formula & space group & system & method & remark & result \\
\hline
CsCl-type GdCu & - & (110) face, 9.7 Å slab & PBEsol & - & average nearest-neighbor distance 2.810 angstrom; film thickness (nucleus to nucleus) 7.506 angstrom; minimum nearest-neighbour distance 2.791 angstrom \\
TaAsTe & Immm, #71 & (001) face, 6.4 Å slab & r2SCAN & - & average nearest-neighbor distance 2.767 angstrom; film thickness (nucleus to nucleus) 5.461 angstrom; minimum nearest-neighbour distance 2.609 angstrom \\
MoIr2 & Cmcm, #63 & (001) face, 10.9 Å slab & r2SCAN & - & average nearest-neighbor distance 2.650 angstrom; film thickness (nucleus to nucleus) 8.724 angstrom; minimum nearest-neighbour distance 2.616 angstrom \\
MgPt5Pd2 & I4/mmm, #139 & (100) face, 9.7 Å slab & r2SCAN & - & average nearest-neighbor distance 2.718 angstrom; film thickness (nucleus to nucleus) 8.088 angstrom; minimum nearest-neighbour distance 2.677 angstrom \\
Hf2ZrPt3Al3 & Amm2, #38 & - & r2SCAN & doubtful: the cells may differ in a second way, such as a distortion that only some of them made, so their differences needn't come from the stated change & average nearest-neighbor distance 2.653 angstrom; unit cell dimension a 3.986 angstrom; cell parameter along the b axis 11.73 angstrom; c-axis lattice parameter 6.715 angstrom; average distance from Hf to its 11 nearest neighbors 2.982 angstrom \\
Ti5WRu6 & - & slab model of the (001) surface, approx. thickness: 13 Å, orientation: {110} (parent cubic basis), substitution: Ir for outermost Ru & PBEsol & - & average nearest-neighbor distance 2.610 angstrom; distance between the outermost atomic planes 11.18 angstrom; substituent–host NN distance in the slab 2.537 angstrom \\
MgRh2Al & P4/mmm, #123 & (110) face, 10.6 Å slab & r2SCAN & - & average nearest-neighbor distance 2.561 angstrom; film thickness (nucleus to nucleus) 8.799 angstrom; minimum nearest-neighbour distance 2.510 angstrom \\
LuPtSn & P-62m, #189 & (10-10) face, 12.8 Å slab & r2SCAN & - & average nearest-neighbor distance 2.786 angstrom; film thickness (nucleus to nucleus) 11.16 angstrom; minimum nearest-neighbour distance 2.692 angstrom \\